Q: What does r²SCAN give for the NbO-type tungsten mononitride(110) surface (top layer half a plane of W₂N₂, then WN)?
A: The surface formation energy is 2.46 J/m2.

Q: What does r²SCAN give for the (001) surface of Ag2NiRhO4 (space group P2/m) (ending in half a plane of Ag over 2 O)?
A: The surface energy averaged over both terminations is 1.33 J/m2 and the mean surface stress (f_xx + f_yy)/2 (tension positive) is 1.7 N/m.

Q: What does r2SCAN+rVV10 with HSE06 band edges give for F on Br's site in Ta3SBr7 (space group Cm) (site 4b at 0.18 0.25 0.27)?
A: The charge-state transition level (+1/0) referenced to the VBM is 0.19 eV and the charge-state transition level (+1/0) under the CBM is 1.40 eV.

Task: estimate the r²SCAN result for the (110) surface of LiSr2Fe2N3 (space group C2/c) (ending in FeN over Sr, from the bulk band edges).
Answer: CBM depth below vacuum 2.20 eV

Q: What does PBE0 give for a pair made of a N dopant on an O site and an In dopant on a Sn site in cassiterite (tin(IV) oxide) (remark: In_Sn–N_O(+4) may not be converged)?
A: The charge-state transition level (+4/+3) referenced to the VBM is 1.56 eV.

Q: What does r2SCAN+rVV10 give for CuSeF (space group C2/m)?
A: The formation energy from the elements is -0.92 eV per atom.

Q: What does r2SCAN+U give for a neutral O vacancy in NiAl2O4 (space group P4122) (site 8d at 0.01 0.27 0.74, O-rich)?
A: The total magnetic moment change ΔM is 0.0 Bohr magnetons.

Task: estimate the r2SCAN with HSE06 band edges result for an Ag dopant on a Cd site in Suzuki phase CdNa₆Cl₈ (remark: further charges may be stable).
Answer: charge-state transition level (+1/0) referenced to the VBM 0.98 eV, charge-state transition level (+1/0) under the CBM 4.62 eV, charge-state transition level (0/−1) referenced to the VBM 2.27 eV and charge-state transition level (0/−1) under the CBM 3.32 eV

Task: estimate the r2SCAN+rVV10 with HSE06 band edges result for Ho on Ca's site in CaSn2F6 (space group P-1).
Answer: N_unpaired (excluding 4f, q = +1) 0.00, N_unpaired (excluding 4f, q = 0) 1 and N_unpaired (excluding 4f, q = -1) 0.00

Q: What does HSE06 give for a pair made of a Ga dopant on an Al site and a F dopant on an O site in theta-aluminum(III) oxide (space group C2/m, No. 12)?
A: The association energy (F_O⁺¹ + Ga_Al⁰ ⇌ (F_O-Ga_Al)⁺¹, energy cost of separating the pair) is -0.03 eV and the association energy (F_O⁻¹ + Ga_Al⁰ ⇌ (F_O-Ga_Al)⁻¹, energy cost of separating the pair) is 1.75 eV.

Task: estimate the r2SCAN with HSE06 band edges result for the S vacancy in RuSbS (space group P2₁/c, No. 14) (remark: further charges may be stable).
Answer: charge-state transition level (−1/−2) referenced to the VBM 0.89 eV and charge-state transition level (−1/−2) under the CBM 0.65 eV

Q: What does HSE06 give for a pair made of a Si dopant on a Hf site and a Ca dopant on a Hf site in baddeleyite-type hafnium(IV) oxide?
A: The association energy (Fermi energy at mid-gap, energy cost of separating the pair) is 0.71 eV.